* TaSn2S5Se (P3m1), Br substituting for S (site 4 of 5), 1 in 20: GGA-PBE (remark: doubtful: it includes the strain energy of another functional's geometry) substitutional energy -0.29 eV
* Bi2Sb2Se3Te3, freestanding sheet: HSE03 (remark: doubtful) EA 4.71 eV